DFT results

ZrTa2N (space group P4/nmm), dilute Fe solute by PBEsol -> E_sol(Fe_Ta) 0.31 eV, enthalpy of solution of Fe substituting for Ta at the solubility limit 0.76 eV, misfit volume of substitutional iron on the tantalum sublattice -7.4 Å³